Computed values

orthorhombic Sr5LaAg6 in #71
functional: r2SCAN meta-GGA
interband ε2 (0.5 eV): 59
interband ε2 (0.75 eV): 17
interband ε2 (1 eV): 8.9
interband ε2 (1.25 eV): 5.4
interband ε2 (1.5 eV): 4.2
interband ε2 (2 eV): 7.2